Calculated properties

compound; space group; case; method; remark; result; measured
NiPS3; R-3, No. 148; at 600 K; r2SCAN+rVV10; -; "cutoff frequency for 50% of the phonon heat transport in 100 nm grains 70 cm^-1; cutoff frequency for 90% of the phonon heat transport in 100 nm grains 127 cm^-1"; -
LuVO3 perovskite; -; -; r2SCAN+U; without LO-TO splitting; highest Γ-point phonon frequency 658 cm^-1; -
K6Ge2O7; P21/c; -; DFT (r2SCAN); -; spontaneous electric polarisation (P_s) 0.0 μC/cm²; -
InSiP3; Pnma; -; r2SCAN + spin-orbit coupling; The undoped crystal's own electrons and holes change the coefficient by 10 μV/K or more up to 10¹⁸ per cm³ at 300 K, up to 10¹⁹ at 600 K and up to 10²⁰ at 900 K, and the second set's often at heavier doping and lower temperature too. Those values, of which some even have their sign reversed, hang on the gap, and on giving electrons and holes the same relaxation time. r2SCAN usually makes a gap too narrow. HSE06 gives these bands a gap of 0.50 eV; "Seebeck coefficient S of the undoped material at room temperature -73 μV K⁻¹; Seebeck coefficient S of the undoped material at 600 K -44 μV K⁻¹; Seebeck coefficient S of the undoped material at 900 K -31 μV K⁻¹"; -
KIO4; I41/a, No. 88; -; DFT (r2SCAN); -; "F_vib(50 K) 61 meV atom⁻¹; F_vib(100 K) 57 meV atom⁻¹; F_vib(200 K) 42 meV atom⁻¹; F_vib(298 K) 19 meV atom⁻¹; F_vib(600 K) -90 meV atom⁻¹; F_vib(1000 K) -290 meV atom⁻¹"; -
YIrGe2; Immm; -; HSE06 + spin-orbit coupling; -; "intrinsic carrier concentration at room temperature 4.1e+21 cm⁻³; intrinsic carrier concentration at 600 K 4.1e+21 cm⁻³; intrinsic carrier concentration at 900 K 4.1e+21 cm⁻³"; -
K2PrBr5; Pnma, No. 62; at 300 K; r2SCAN+rVV10; -; "κ_lat 0.58 W/mK; isotopically pure lattice thermal conductivity 0.58 W/mK; lattice contribution to the thermal conductivity with 100 nm grains 0.51 W/mK; lattice thermal diffusivity (D_lat) 0.45 mm²/s; C_V/V 1.28 MJ/(m³ K); heat-capacity-weighted anharmonic linewidth (% of frequency) 4.8"; -
BaCaAuSb; F-43m, No. 216; -; r2SCAN and r2SCAN+rVV10; signs depend on the cell's orientation; bare electronic contribution to r41 1.44 pm/V; -
LiCaSb; Pnma, No. 62; -; DFT (r2SCAN); -; "frequency of the strongest IR mode 151 cm^-1; integrated IR intensity (strongest peak) 233 km/mol; total IR intensity 910 km/mol; frequency of the highest polar LO mode 361 cm^-1"; -
ordered Cd0.125Zn0.875Se; F-43m, No. 216; holes; r2SCAN + spin-orbit coupling; -; "Seebeck coefficient α for a doping density of 1e+18/cm³ at room temperature 510 μV K⁻¹; Seebeck coefficient α for a doping density of 1e+19/cm³ at room temperature 314 μV K⁻¹; Seebeck coefficient α for a doping density of 1e+20/cm³ at room temperature 139 μV K⁻¹; Seebeck coefficient α for a doping density of 1e+21/cm³ at room temperature 48 μV K⁻¹"; -
KPrS2; R-3m, No. 166; holes; hybrid DFT (HSE06); -; "Seebeck coefficient α for a doping density of 1e+18/cm³ at room temperature 561 μV K⁻¹; Seebeck coefficient α for a doping density of 1e+19/cm³ at room temperature 364 μV K⁻¹; Seebeck coefficient α for a doping density of 1e+20/cm³ at room temperature 179 μV K⁻¹; Seebeck coefficient α for a doping density of 1e+21/cm³ at room temperature 72 μV K⁻¹"; -
K4UO5; P-1, No. 2; electrons in the conduction band; r2SCAN + spin-orbit coupling; The electrons are so heavy that they may hop rather than move in bands, which the calculation assumes; "Seebeck coefficient α for a doping density of 1e+18/cm³ at 900 K -769 μV K⁻¹; Seebeck coefficient α for a doping density of 1e+19/cm³ at 900 K -570 μV K⁻¹; Seebeck coefficient α for a doping density of 1e+20/cm³ at 900 K -371 μV K⁻¹; Seebeck coefficient α for a doping density of 1e+21/cm³ at 900 K -164 μV K⁻¹"; -
Rb2TeSe4; C2/m; -; HSE06 + spin-orbit coupling; -; Seebeck coefficient S of the undoped material at 900 K -366 μV K⁻¹; -
Ag2InGaTe4; I-4, No. 82; electrons in the conduction band; HSE06 + spin-orbit coupling; -; "Seebeck coefficient α for a doping density of 1e+18/cm³ at 600 K -285 μV K⁻¹; Seebeck coefficient α for a doping density of 1e+19/cm³ at 600 K -120 μV K⁻¹; Seebeck coefficient α for a doping density of 1e+20/cm³ at 600 K -54 μV K⁻¹"; -
ordered Ga0.5Al1.5O3; R-3, No. 148; O 1s level; hybrid DFT (HSE06); -; binding energy relative to the valence band maximum 527.07 eV; -
YbBi2O4Cl; P4/mmm, No. 123; -; DFT (r2SCAN); -; "F_vib(50 K) 48 meV atom⁻¹; F_vib(100 K) 45 meV atom⁻¹; F_vib(200 K) 30 meV atom⁻¹; F_vib(298 K) 6 meV atom⁻¹; F_vib(600 K) -107 meV atom⁻¹; F_vib(1000 K) -314 meV atom⁻¹"; -
Ba3TiSn2O9; P-3m1; at 300 K; DFT (r2SCAN); -; "cubic anharmonicity of the forces at classical thermal amplitudes as a percentage of the harmonic term 15; percent of heat-carrying phonon scattering due to four-phonon processes 6; wave-like tunneling share of κ_L in percent 9"; -
NdAuIn; P-62m, No. 189; -; DFT (r2SCAN); -; energy of the highest-frequency phonon mode 20 meV; -
Ca3RuO6; P21/c, No. 14; -; DFT (r2SCAN); -; "√⟨u²⟩ per Cartesian component for Ca at 298 K 0.089 Å; √⟨u²⟩ per Cartesian component for Ru at 298 K 0.061 Å; √⟨u²⟩ per Cartesian component for O at 298 K 0.094 Å"; -
black P; Cmce; -; r2SCAN+rVV10; -; formation energy from the elements 0.00 eV per atom; P (red): formation enthalpy = -17.6 kJ/mol (298.15 K)
Sc2Se3; Fddd, No. 70; at 600 K; DFT (r2SCAN); -; "cubic anharmonicity of the forces at classical thermal amplitudes as a percentage of the harmonic term 25; percent of heat-carrying phonon scattering due to four-phonon processes 7; wave-like tunneling share of κ_L in percent 15"; -
beta-As2Te3; R-3m; -; r2SCAN+rVV10 and r2SCAN; -; "frequency of the strongest IR mode 15 cm^-1; integrated IR intensity (strongest peak) 7745 km/mol; total IR intensity 8160 km/mol; frequency of the highest polar LO mode 188 cm^-1"; -
Ag5(PO4)Se; P4/nmm, No. 129; holes; r2SCAN + spin-orbit coupling; The undoped crystal's own electrons and holes change the coefficient by 10 μV/K or more up to 10¹⁸ per cm³ at 600 K and up to 10¹⁹ at 900 K, and the second set's often at heavier doping and lower temperature too. Those values hang on the gap, and on giving electrons and holes the same relaxation time. r2SCAN usually makes a gap too narrow. HSE06 gives these bands a gap of 1.34 eV; "Seebeck coefficient α for a doping density of 1e+18/cm³ at 900 K 17 μV K⁻¹; Seebeck coefficient α for a doping density of 1e+19/cm³ at 900 K 440 μV K⁻¹; Seebeck coefficient α for a doping density of 1e+20/cm³ at 900 K 325 μV K⁻¹; Seebeck coefficient α for a doping density of 1e+21/cm³ at 900 K 142 μV K⁻¹"; -
AgMgInSe3; Cm, No. 8; -; r2SCAN+rVV10 and r2SCAN; -; 46 component of the elastic stiffness tensor in Voigt notation -5.1 GPa; -